Computed values

DFT (r2SCAN) predicts that an In atom (bonded to 5 O and 1 H; to 5 O without the defect; 1.98 Å from the defect) at an O vacancy holding one H (charge -1; as H on metal; the missing O was bonded to 2 In and 1 Zn; nearest metals In at 1.7 Å, In at 2.1 Å, Zn at 2.1 Å, In at 3.4 Å and In at 3.5 Å) in amorphous In-Ga-Zn-O (In:Ga:Zn = 4:2:3) (remark: such values missed their lab check, which had only other elements; a learned potential made the glass; metals trap two of the electrons, and in HSE06 such forms are almost never as stable as charge +1) has a quadrupole coupling C_Q of ¹¹⁵In of -141 MHz and a field-gradient asymmetry η of 0.75.
LAK on r²SCAN geometries predicts that an In atom (with a share of the trapped electrons; neighbours O at 2.08, 2.15 and 2.16 Å; nearest metal Zn at 2.74 Å; 1.78 Å from the defect) at an O vacancy holding one H (charge -1; as H on metal; the missing O was bonded to 1 In and 2 Ga; nearest metals Zn at 1.7 Å, In at 1.8 Å, In at 2.3 Å, In at 2.4 Å and Ga at 3.5 Å) in amorphous In-Ga-Zn-O (In:Ga:Zn = 4:1:1) (remark: such values missed their lab check, which had only other elements; a learned potential made the glass; metals trap two of the electrons, and in HSE06 such forms are almost never as stable as charge +1) has a quadrupole coupling C_Q of ¹¹⁵In of -314 MHz and a field-gradient asymmetry η of 0.51.
DFT (r2SCAN) gives an In atom (bonded to 5 O; 2.66 Å from the defect) at interstitial H (charge +1; as a hydroxyl; nearest metals Ga at 2.4 Å, In at 2.6 Å, In at 2.7 Å, In at 2.8 Å and In at 3.1 Å) in amorphous In-Ga-Zn-O (In:Ga:Zn = 2:1:3) (remark: such values missed their lab check, which had only other elements; a learned potential made the glass) a quadrupole coupling C_Q of ¹¹⁵In of 143 MHz and a field-gradient asymmetry η of 0.50.
HSE06 on r²SCAN geometries predicts that an In atom (with a share of the trapped electrons; neighbours O at 2.07, 2.17, 2.21 and 2.23 Å; nearest metal Zn at 3.04 Å; 1.83 Å from the defect) at an O vacancy holding one H (charge -1; as H on metal; the missing O was bonded to 1 Ga and 2 Zn; nearest metals In at 1.6 Å, In at 1.8 Å, Zn at 1.9 Å, Zn at 3.5 Å and In at 3.6 Å) in amorphous In-Ga-Zn-O (In:Ga:Zn = 5:1:3) (remark: such values missed their lab check, which had only other elements; a learned potential made the glass; it may ionize in a larger cell; metals trap two of the electrons, and in HSE06 such forms are almost never as stable as charge +1) has a quadrupole coupling C_Q of ¹¹⁵In of -315 MHz and a field-gradient asymmetry η of 0.41.
LAK on r²SCAN geometries gives an In atom (bonded to 6 O at 2.08 to 2.50 Å) in amorphous In₂O₃ (sample 1, generated by quenching, no defect introduced) (remark: such values missed their lab check, which had only other elements; a learned potential made the glass) a quadrupole coupling C_Q of ¹¹⁵In of 198 MHz.
DFT (r2SCAN) gives an In atom (with a share of the trapped electrons; neighbours O at 2.27, 2.28, 2.51 and 2.64 Å; nearest metal In at 2.96 Å; 1.62 Å from the defect) at an O vacancy (charge 0; the missing O was bonded to 2 In and 1 Zn; nearest metals In at 1.6 Å, In at 2.3 Å, Ga at 2.8 Å, Zn at 2.9 Å and Ga at 3.4 Å) in amorphous In-Ga-Zn-O (In:Ga:Zn = 3:2:1) (remark: such values missed their lab check, which had only other elements; a learned potential made the glass) a quadrupole coupling C_Q of ¹¹⁵In of 237 MHz and a field-gradient asymmetry η of 0.43.
LAK on r²SCAN geometries predicts that an In atom (bonded to 6 O; 3.69 Å from the defect) at interstitial H (charge -1; as a hydroxyl; nearest metals In at 2.4 Å, In at 2.6 Å, Zn at 2.6 Å, In at 2.6 Å and In at 3.3 Å) in amorphous In-Ga-Zn-O (In:Ga:Zn = 2:1:1) (remark: such values missed their lab check, which had only other elements; a learned potential made the glass; it may ionize in a larger cell; metals trap two of the electrons, and in HSE06 such forms are almost never as stable as charge +1) has a quadrupole coupling C_Q of ¹¹⁵In of -312 MHz.
r²SCAN with semicore states gives an In atom (bonded to 5 O at 2.07 to 2.29 Å) in amorphous In-Ga-Zn-O (In:Ga:Zn = 2:2:1) (sample 2, generated by quenching, no defect introduced) (remark: such values missed their lab check, which had only other elements; a learned potential made the glass) a quadrupole coupling C_Q of ¹¹⁵In of -229 MHz.
r²SCAN with semicore states predicts that an In atom (bonded to 4 O at 2.03 to 2.07 Å) in amorphous In-Ga-Zn-O (In:Ga:Zn = 3:1:2) (sample 3, generated by quenching, no defect introduced) (remark: such values missed their lab check, which had only other elements; a learned potential made the glass) has a quadrupole coupling C_Q of ¹¹⁵In of -144 MHz.
HSE06 on r²SCAN geometries predicts that an In atom (bonded to 6 O; to 5 O without the defect; 3.78 Å from the defect) at interstitial H (charge -1; as H on metal; nearest metals Ga at 1.7 Å, Zn at 1.8 Å, Zn at 2.1 Å, Zn at 3.3 Å and Ga at 3.7 Å) in low-density amorphous InGaZnO₄ (5.53 g/cm³) (remark: such values missed their lab check, which had only other elements; a learned potential made the glass; usually not the lowest form at this charge; includes a lasting rearrangement of the glass) has a quadrupole coupling C_Q of ¹¹⁵In of 358 MHz.
DFT (r2SCAN) predicts that an In atom (bonded to 5 O and 1 H; to 6 O without the defect; 2.22 Å from the defect) at an O vacancy holding one H (charge +1; as H on metal; the missing O was bonded to 3 In; nearest metals In at 2.0 Å, In at 2.1 Å, In at 2.2 Å, In at 3.2 Å and Ga at 3.6 Å) in amorphous In-Ga-Zn-O (In:Ga:Zn = 3:1:1) (remark: such values missed their lab check, which had only other elements; a learned potential made the glass) has a quadrupole coupling C_Q of ¹¹⁵In of -339 MHz and a field-gradient asymmetry η of 0.75.
HSE06 on r²SCAN geometries gives an In atom (bonded to 6 O; 3.56 Å from the defect) at an O vacancy holding one H (charge +1; as H on metal; the missing O was bonded to 1 In, 1 Ga and 2 Zn; nearest metals Zn at 2.0 Å, Zn at 2.0 Å, Ga at 2.2 Å, In at 2.9 Å and Zn at 3.1 Å) in amorphous In-Ga-Zn-O (In:Ga:Zn = 2:1:2) (remark: such values missed their lab check, which had only other elements; a learned potential made the glass; includes a lasting rearrangement of the glass) a quadrupole coupling C_Q of ¹¹⁵In of 245 MHz.
HSE06 on r²SCAN geometries predicts that an In atom (bonded to 5 O; to 6 O without the defect; 2.62 Å from the defect) at an O vacancy (charge 0; the missing O was bonded to 2 In and 1 Ga; nearest metals Ga at 1.6 Å, In at 2.0 Å, In at 2.6 Å, In at 2.9 Å and In at 3.7 Å) in In-Ga-O in the amorphous phase (In:Ga at. ratio 3:1) (remark: such values missed their lab check, which had only other elements; a learned potential made the glass) has a quadrupole coupling C_Q of ¹¹⁵In of 244 MHz.
HSE06 on r²SCAN geometries predicts that an In atom (bonded to 4 O; to 5 O without the defect; 2.13 Å from the defect) at an O vacancy (charge 0; the missing O was bonded to 3 In; nearest metals In at 1.4 Å, In at 2.1 Å, In at 2.4 Å, In at 3.3 Å and In at 3.3 Å) in In-Zn-O in the amorphous phase (In:Zn at. ratio 2:1) (remark: such values missed their lab check, which had only other elements; a learned potential made the glass; the sign means little, as η is near 1) has a quadrupole coupling C_Q of ¹¹⁵In of -140 MHz.
HSE06 on r²SCAN geometries gives an In atom (bonded to 5 O at 2.04 to 2.28 Å) in amorphous In-Ga-Zn-O (In:Ga:Zn = 5:1:6) (sample 3, generated by quenching, no defect introduced) (remark: such values missed their lab check, which had only other elements; a learned potential made the glass) a quadrupole coupling C_Q of ¹¹⁵In of -268 MHz.
LAK on r²SCAN geometries predicts that an In atom (bonded to 5 O; 2.85 Å from the defect) at an O vacancy holding two H (charge +2; as one H on metal and a hydroxyl; the missing O was bonded to 2 In, 1 Ga and 1 Zn; nearest metals In at 2.1 Å, Zn at 2.2 Å, In at 2.2 Å, Ga at 2.4 Å and Ga at 3.7 Å) in amorphous In-Ga-Zn-O (In:Ga:Zn = 10:1:1) (remark: such values missed their lab check, which had only other elements; a learned potential made the glass) has a quadrupole coupling C_Q of ¹¹⁵In of -214 MHz.
LAK on r²SCAN geometries gives an In atom (bonded to 5 O at 2.03 to 2.30 Å) in amorphous In-Ga-Zn-O (In:Ga:Zn = 1:1:2) (sample 2, generated by quenching, no defect introduced) (remark: such values missed their lab check, which had only other elements; a learned potential made the glass) a quadrupole coupling C_Q of ¹¹⁵In of -217 MHz.
DFT (r2SCAN) gives an In atom (bonded to 6 O; 3.72 Å from the defect) at interstitial H (charge +1; as a hydroxyl; nearest metals Ga at 2.5 Å, Ga at 2.5 Å, Ga at 2.7 Å, Ga at 2.7 Å and Ga at 2.8 Å) in amorphous In-Ga-Zn-O (In:Ga:Zn = 1:4:1) (remark: such values missed their lab check, which had only other elements; a learned potential made the glass) a quadrupole coupling C_Q of ¹¹⁵In of -246 MHz and a field-gradient asymmetry η of 0.85.
HSE06 on r²SCAN geometries gives an In atom (bonded to 5 O; 3.77 Å from the defect) at an O vacancy holding one H (charge +1; as H on metal; the missing O was bonded to 4 In; nearest metals In at 2.2 Å, In at 2.3 Å, In at 2.4 Å, In at 2.5 Å and In at 3.7 Å) in amorphous In-Ga oxide (In:Ga = 1:1) (remark: such values missed their lab check, which had only other elements; a learned potential made the glass) a quadrupole coupling C_Q of ¹¹⁵In of -172 MHz.
LAK on r²SCAN geometries gives an In atom (bonded to 6 O at 2.16 to 2.35 Å) in In-Zn-O in the amorphous phase (In:Zn at. ratio 5:1) (sample 2, generated by quenching, no defect introduced) (remark: such values missed their lab check, which had only other elements; a learned potential made the glass) a quadrupole coupling C_Q of ¹¹⁵In of 142 MHz.
DFT (r2SCAN) predicts that an In atom (bonded to 6 O at 2.09 to 2.32 Å) in amorphous In-Ga-Zn-O (In:Ga:Zn = 1:3:2) (sample 3, generated by quenching, no defect introduced) (remark: such values missed their lab check, which had only other elements; a learned potential made the glass) has a quadrupole coupling C_Q of ¹¹⁵In of -143 MHz and a field-gradient asymmetry η of 0.60.
HSE06 on r²SCAN geometries gives an In atom (bonded to 5 O at 2.06 to 2.34 Å) in In-Ga-O in the amorphous phase (In:Ga at. ratio 1:2) (sample 1, generated by quenching, no defect introduced) (remark: such values missed their lab check, which had only other elements; a learned potential made the glass) a quadrupole coupling C_Q of ¹¹⁵In of -180 MHz.